Calculated properties

When Ag diffusion in Cu (bulk) is calculated with RPBE (remark: the same calculation in r2SCAN missed its lab check), the energy of substitutional Ag relative to the lowest-energy Ag configuration there is 0.00 eV and the energy difference between the substitutional Ag–vacancy pair on Cu sites and the most stable state of Ag there is 0.88 eV. We ran r2SCAN on Ag diffusion along the coincidence interface of Cu(111) with N-terminated wurtzite AlN(000-1) (matched at 13:9 surface cells, rotated by 13.9°, AlN strained by -2.2% and -2.2%) (remark: this method missed its lab check; an idealized interface; the cell's two interfaces act on each other across the thin layer) and found that its energy of substitutional Ag relative to the lowest-energy Ag configuration there is 0.02 eV, its energy difference between the substitutional Ag–vacancy pair on Cu sites and the most stable state of Ag there is 0.32 eV and its energy of the Ag interstitial/interstitialcy relative to the lowest-energy Ag configuration there is 0.00 eV.